Simulation summary

With MACE-MPA-0 (machine-learned potential), we obtain for In2AlN2Sb (space group P3m1) (remark: without LO-TO splitting) a top optical phonon of 524 cm⁻¹. With DFT-LDA, we obtain for PbHgSe2 (space group R3m, rhombohedral) (remark: without LO-TO splitting) a top optical phonon of 179 cm⁻¹.